Calculated properties

crystal & symmetry & case & experimental value & functional & remark & result \\
\hline
AsGaO3 & P4mm & - & - & TASK & - & hole conductivity effective mass (directional harmonic mean) 0.977 m₀ \\
BiGe2NbO6 & R3 & - & - & r²SCAN+rVV10 & - & hole conductivity effective mass (directional harmonic mean) 0.768 m₀ \\
Br6Cs2Th & Fm-3m & on the lattice of Cs2ThI6 & - & HLE16 & doubtful & hole conductivity effective mass (directional harmonic mean) 4.522 m₀ \\
lutetium sulfide (Lu2S3) & Pnma & - & - & rev-vdW-DF2 & - & hole conductivity effective mass (directional harmonic mean) 0.530 m₀ \\
C5H10N10O2 & P-1 & - & - & rVV10 & doubtful: the cell isn't fully relaxed & hole conductivity effective mass (directional harmonic mean) 4.620 m₀ \\
Mg3Pb3SSe5 & P3m1 & - & - & r²SCAN & - & hole conductivity effective mass (directional harmonic mean) 0.280 m₀ \\
carbon dioxide-III & - & at 2 GPa & - & PBEsol+D3 & - & hole conductivity effective mass (directional harmonic mean) 2.268 m₀ \\
9R-zinc sulfide & - & - & ZnS (F-43m): Young's modulus 74.5 GPa (Cleartran grade); ZnS (phase not stated): hole mass 0.57 m_e (weighted average); ZnS (sphalerite, F-43m): shear modulus 31.5 GPa (298 K, isotropic average) & r²SCAN & - & hole conductivity effective mass (directional harmonic mean) 0.439 m₀; polycrystalline shear modulus in the Voigt-Reuss-Hill approximation 35.43 GPa; Young's modulus (Voigt–Reuss–Hill average) 92.37 GPa; elastic stiffness constant C11 129.2 GPa; elastic stiffness constant C12 58.77 GPa \\
C2F6Se & P21/m & at 3 GPa & - & rev-vdW-DF2 & doubtful & hole conductivity effective mass (directional harmonic mean) 6.153 m₀ \\
SrSbS4 & P-1 & - & - & LDA & - & hole conductivity effective mass (directional harmonic mean) 1.139 m₀ \\
SnPbMg2Se2Te2 & P3m1 & -2% biaxial strain in the (0001) plane & - & PBEsol & - & hole conductivity effective mass (directional harmonic mean) 0.524 m₀; median optical transition energy 3.586 eV; elastic strain energy 5.525 meV per atom; mean in-plane stress (negative in compression) -1.371 GPa \\
C6H8N3O5Re & P-1 & - & - & MGGAC & doubtful & hole conductivity effective mass (directional harmonic mean) 6.193 m₀ \\
CaCdOS & P6_3mc & - & - & r²SCAN & - & hole conductivity effective mass (directional harmonic mean) 0.570 m₀ \\
zincblende cadmium sulfide & F-43m & +3% uniaxial strain along [110], other dimensions held & unstrained CdS (P63mc): hole mass 0.8 m_e (300 K) & r²SCAN & - & hole conductivity effective mass (directional harmonic mean) 0.363 m₀; elastic strain energy 6.208 meV per atom; uniaxial stress (tension positive) 2.579 GPa \\
CdP2Rb2Sr & P-4m2 & - & - & r²SCAN+D4+SOC & - & hole conductivity effective mass (directional harmonic mean) 1.157 m₀ \\
C4H4FN3O & P2_1/c & at 6 GPa & - & SCAN & - & hole conductivity effective mass (directional harmonic mean) 3.728 m₀ \\